DFT results

PET-OMAD-S (machine-learned potential) run on YHf2Rh3 [P4/mmm, tetragonal] finished: lowest zone-center optical phonon frequency (negative if imaginary) = 51.50 1/cm
r2SCAN run on CaF2 [Fm-3m], -1% uniaxial strain along [110] finished: εs = 7.1 [expt.: unstrained CaF2 (Fm-3m): static permittivity = 6.64 (303 K)]